Calculated properties

At the HSE06 level, a Si vacancy near the interface of SiO2 on 4H-SiC(11-20) (2.3 Å into the 4H-SiC from interface 1, at a site bonded to 4 C) (remark: one site in one model; the defect moves or rebonds away from this site; this method missed its lab check) shows an effective U for charge state -2 of 0.17 eV.